First-principles data

tetragonal Sr$_4$CdS$_5$ in I4/m, #87 by DFT-PBEsol -> cell volume per atom 25.3 Å^3/atom
PbNbNO2 in P4/mmm by DFT-r2SCAN -> cell volume per atom 13.4 Å^3/atom
trigonal Cu$_2$Al$_3$ in P$\bar{3}$m1, #164, +2.4% uniaxial deformation along [1$\bar{1}$00] by DFT-PBEsol -> cell volume per atom 14.6 Å^3/atom
CoAlCl6 in C2 by rev-vdW-DF2 -> cell volume per atom 20.9 Å^3/atom
monoclinic SnZrS$_2$Se$_2$ in C2/m, #12 by BEEF-vdW -> cell volume per atom 27.2 Å^3/atom
tetragonal CuAuSn in I4/mmm, #139, +3.6% uniaxial deformation along [100] by SevenNet-l3i5 (machine-learned potential) -> cell volume per atom 19.1 Å^3/atom
triclinic C$_{18}$H$_{14}$O$_2$Se$_2$ in P$\bar{1}$, #2, +0.75% (010) biaxial strain by rVV10 -> cell volume per atom 10.8 Å^3/atom
monoclinic Pb$_3$Te$_2$Br$_2$ in C2/m, #12 by MACE-MPA-0 (machine-learned potential) -> cell volume per atom 39.9 Å^3/atom
tetragonal Ca$_2$Pt$_2$Pd$_2$P$_3$ in I$\bar{4}$m2, #119 by DFT-HSE06 -> cell volume per atom 17.8 Å^3/atom
LaOsSbO6 in P312 by PBE0 -> cell volume per atom 14.0 Å^3/atom
MgZr2Mo in P4/mmm by DFT-r2SCAN -> cell volume per atom 20.6 Å^3/atom
trigonal BaSn$_2$Te$_3$ in P$\bar{3}$m1, #164, +1.2% uniaxial deformation along [0001] by DFT-PBEsol -> cell volume per atom 34.7 Å^3/atom